Relaxed structures from a DFT study of Co at the Σ3 (112)[1-10] symmetric tilt grain boundary in fcc Ir

They can include metastable forms and reference structures, such as a clean host or a free molecule. Learned potentials proposed many of the starting structures, and made any amorphous part.

A bicrystal and its third vector (CoIr127, net moment 2.3 μB), relaxed in r2SCAN:
128
Lattice="5.4376 6.6597 -0.0001 -5.4376 6.6597 -0.0001 0 -0.0003 25.5448" pbc="T T T"
Ir -0.682 1.606 0.541
Ir -3.4 8.263 0.539
Ir -0.682 8.263 0.539
Ir 2.038 8.266 0.541
Ir -4.762 6.097 1.374
Ir -2.041 6.097 1.376
Ir 0.68 6.097 1.374
Ir 3.397 6.096 1.375
Ir -0.679 3.861 2.017
Ir 2.039 3.859 2.004
Ir -0.683 10.518 2.004
Ir 2.035 10.521 2.017
Ir 0.678 1.661 2.839
Ir -2.041 8.323 2.842
Ir 0.678 8.321 2.839
Ir 3.397 8.321 2.843
Ir -3.402 6.098 3.697
Ir -0.68 6.098 3.697
Ir 2.038 6.095 3.701
Ir 4.755 6.095 3.701
Ir -2.041 3.884 4.393
Ir 0.678 3.878 4.39
Ir -2.041 10.536 4.395
Ir 0.678 10.538 4.39
Ir -0.68 1.667 5.218
Ir -3.397 8.329 5.216
Ir -0.684 8.329 5.216
Ir 2.036 8.327 5.217
Ir -4.761 6.111 6.039
Ir -2.041 6.11 6.033
Ir 0.679 6.111 6.039
Ir 3.397 6.099 6.046
Ir -0.679 3.88 6.74
Ir 2.035 10.54 6.74
Ir 2.041 3.874 6.759
Ir -0.685 10.534 6.759
Ir 0.685 1.671 7.561
Ir -2.041 8.339 7.573
Ir 0.671 8.33 7.561
Ir 3.397 8.317 7.563
Ir -3.403 6.114 8.385
Ir -0.679 6.114 8.385
Ir 2.047 6.094 8.394
Ir 4.746 6.094 8.394
Ir -2.041 3.894 9.075
Ir 0.68 3.896 9.075
Co -2.041 10.551 9.065
Ir 0.676 10.556 9.075
Ir -0.681 1.667 9.931
Ir -3.394 8.34 9.923
Ir -0.688 8.34 9.923
Ir 2.037 8.327 9.931
Ir -4.765 6.13 10.755
Ir -2.041 6.134 10.756
Ir 0.683 6.13 10.755
Ir 3.397 6.129 10.754
Ir -0.678 3.888 11.395
Ir 2.051 3.904 11.367
Ir 2.034 10.548 11.395
Ir -0.696 10.563 11.367
Ir 0.679 1.729 12.225
Ir -2.041 8.396 12.219
Ir 0.677 8.389 12.225
Ir 3.397 8.385 12.225
Ir -2.041 5.057 13.301
Ir 0.681 5.054 13.298
Ir 3.397 5.058 13.295
Ir 0.674 11.714 13.298
Ir -3.402 7.22 14.133
Ir -0.68 7.22 14.133
Ir 2.038 7.224 14.139
Ir 4.756 7.224 14.139
Ir -2.041 2.8 14.768
Ir 0.679 2.8 14.772
Ir -2.041 9.459 14.769
Ir 0.677 9.46 14.772
Ir -3.401 4.997 15.601
Ir -0.681 4.997 15.601
Ir 2.038 4.995 15.601
Ir -0.682 11.655 15.601
Ir -4.759 7.223 16.46
Ir -2.041 7.222 16.461
Ir 0.677 7.223 16.461
Ir 3.397 7.222 16.461
Ir -0.682 2.781 17.153
Ir 2.038 2.78 17.152
Ir -0.682 9.44 17.152
Ir 2.038 9.441 17.153
Ir -2.041 4.992 17.977
Ir 0.678 4.992 17.977
Ir 3.397 4.992 17.977
Ir 0.678 11.651 17.977
Ir -3.4 7.207 18.799
Ir -0.681 7.207 18.799
Ir 2.037 7.208 18.798
Ir 4.756 7.208 18.798
Ir -2.041 2.782 19.507
Ir 0.678 2.781 19.507
Ir -2.041 9.441 19.507
Ir 0.678 9.44 19.507
Ir -3.401 4.997 20.327
Ir -0.681 4.997 20.327
Ir 2.037 4.997 20.327
Ir -0.681 11.657 20.327
Ir -4.759 7.208 21.153
Ir -2.041 7.208 21.154
Ir 0.678 7.208 21.153
Ir 3.397 7.208 21.153
Ir -0.681 2.766 21.844
Ir 2.037 2.766 21.844
Ir -0.681 9.426 21.844
Ir 2.037 9.425 21.844
Ir -2.041 4.991 22.704
Ir 0.677 4.992 22.702
Ir 3.397 4.992 22.703
Ir 0.678 11.652 22.702
Ir -3.4 7.189 23.537
Ir -0.682 7.189 23.537
Ir 2.038 7.19 23.537
Ir 4.756 7.19 23.537
Ir -2.041 2.766 24.17
Ir 0.678 2.766 24.169
Ir -2.041 9.427 24.168
Ir 0.678 9.426 24.169
Ir -3.4 4.934 25.005
Ir -0.681 4.934 25.005
Ir 2.038 4.934 25.004
Ir -0.682 11.594 25.004

A bicrystal and its third vector (CoIr63, net moment 2.7 μB), relaxed in r2SCAN:
64
Lattice="5.4376 0 -0.0001 2.7188 6.6597 0.0008 -0.0003 0.0034 25.5193" pbc="T T T"
Ir 2.039 1.607 0.547
Ir 4.758 1.607 0.547
Ir 3.399 6.1 1.379
Ir 6.117 6.098 1.379
Ir 2.041 3.862 2.019
Ir 4.756 3.862 2.019
Ir 0.68 1.664 2.848
Ir 3.399 1.664 2.848
Ir 4.759 6.098 3.703
Ir 7.476 6.098 3.703
Ir 3.399 3.887 4.402
Ir 6.118 3.878 4.395
Ir 2.039 1.671 5.222
Ir 4.758 1.671 5.222
Ir 3.399 6.105 6.043
Ir 6.117 6.107 6.048
Ir 2.029 3.879 6.762
Ir 4.768 3.879 6.762
Ir 3.399 1.676 7.564
Ir 6.117 1.684 7.571
Ir 4.763 6.097 8.391
Ir 7.471 6.097 8.391
Ir 3.399 3.899 9.074
Co 6.117 3.899 9.064
Ir 2.038 1.682 9.916
Ir 4.759 1.682 9.916
Ir 3.398 6.128 10.735
Ir 6.117 6.141 10.743
Ir 2.02 3.901 11.359
Ir 4.777 3.901 11.359
Ir 3.398 1.734 12.21
Ir 6.117 1.742 12.204
Ir 3.398 5.061 13.273
Ir 6.117 5.068 13.28
Ir 2.036 0.568 14.117
Ir 4.761 0.568 14.117
Ir 3.398 2.807 14.754
Ir 6.117 2.808 14.751
Ir 4.757 5.002 15.581
Ir 7.477 5.002 15.581
Ir 0.68 0.569 16.441
Ir 3.398 0.57 16.441
Ir 2.038 2.787 17.133
Ir 4.758 2.787 17.133
Ir 3.398 4.998 17.957
Ir 6.117 4.999 17.958
Ir 2.039 0.555 18.779
Ir 4.757 0.555 18.779
Ir 3.398 2.788 19.487
Ir 6.117 2.788 19.488
Ir 4.757 5.004 20.307
Ir 7.477 5.004 20.307
Ir 0.679 0.556 21.133
Ir 3.398 0.555 21.135
Ir 2.039 2.773 21.825
Ir 4.758 2.773 21.825
Ir 3.398 5 22.683
Ir 6.117 4.999 22.683
Ir 2.039 0.537 23.517
Ir 4.758 0.537 23.517
Ir 3.398 2.775 24.15
Ir 6.117 2.774 24.15
Ir 2.039 4.942 24.985
Ir 4.758 4.942 24.985

A bicrystal and its third vector (CoIr31, net moment 2.2 μB), relaxed in r2SCAN:
32
Lattice="2.7188 0 -0.0001 0 6.6597 0.0006 -0.0007 0.0022 25.4567" pbc="T T T"
Ir 2.037 1.603 0.554
Ir 0.677 6.095 1.386
Ir 2.037 3.857 2.033
Ir 0.677 1.658 2.854
Ir 2.037 6.094 3.708
Ir 0.677 3.879 4.411
Ir 2.037 1.667 5.225
Ir 0.677 6.098 6.056
Ir 2.037 3.873 6.779
Ir 0.677 1.689 7.565
Ir 2.037 6.081 8.394
Co 0.677 3.911 9.04
Ir 2.037 1.704 9.885
Ir 0.678 6.168 10.713
Ir 2.037 3.93 11.279
Ir 0.677 1.774 12.166
Ir 0.677 5.059 13.215
Ir 2.036 0.564 14.056
Ir 0.677 2.805 14.707
Ir 2.036 4.996 15.526
Ir 0.677 0.564 16.382
Ir 2.036 2.781 17.081
Ir 0.677 4.994 17.902
Ir 2.036 0.55 18.722
Ir 0.677 2.784 19.436
Ir 2.036 4.999 20.25
Ir 0.677 0.55 21.079
Ir 2.036 2.768 21.772
Ir 0.677 4.994 22.627
Ir 2.036 0.532 23.461
Ir 0.677 2.77 24.097
Ir 2.036 4.937 24.931
